According to r²SCAN, In4IrPtSc2 (Amm2) has a ⟨V_Bader⟩(Sc) of 12.3 Å³, a ⟨V_Bader⟩(Ir) of 25.8 Å³, a ⟨V_Bader⟩(Pt) of 26.0 Å³ and a ⟨V_Bader⟩(In) of 22.0 Å³.
According to r²SCAN, LaRh3C (Pm-3m) has a ⟨V_Bader⟩(La) of 17.9 Å³, a ⟨V_Bader⟩(Rh) of 16.6 Å³ and a ⟨V_Bader⟩(C) of 8.3 Å³.